According to DFT (PBE), a (112̄0)-oriented delafossite InCuO₂ surface (8.4 Å film) has a valence band maximum below the vacuum level of 4.6 eV.
At the PBE+D4 level, AuAg₃Mg₄ (Im3̄m, No. 229) shows a DOS near E_F (about ±0.4 eV) of 0.273 states/eV per atom and a ΔH_mix relative to MgAu (Pm3̄m) and MgAg (Pm3̄m) of -4.098 meV/atom.
According to r2SCAN+D3(BJ)-ATM, GaAl₂Li₃O₆ (C2/m, No. 12) has a hole eff. mass (directional harmonic avg.) of 1.335 m₀, a VRH shear modulus G of 107.6 GPa, a Young's modulus (Voigt–Reuss–Hill average) of 262.1 GPa, a largest normal-mode wavenumber at the simulation cell's Brillouin-zone center of 680.6 1/cm, a ΔH_mix relative to LiAlO₂ (R3̄m) and LiGaO₂ (R3̄m) of 7.906 meV/atom and a Poisson's ratio (Hill) of 0.218.
According to WC, an aluminum-on-silicon substitution in willemite-II Si₃N₄ (16.7% Al) has a net spin magnetic moment per cell of 1 μB and a maximum spin magnetic moment on a single atom of 0.161 μB.